First-principles data

Formula  Space group  Method  Remark  Energy of mixing ΔE_mix (reference states: SrIrGe3 and SrIrSi3, both in space group I4mm) [meV per atom]
IrSrSi2Ge  Fmm2  rMS-RPBEl  doubtful: it includes the strain energy of another functional's geometry  -4.740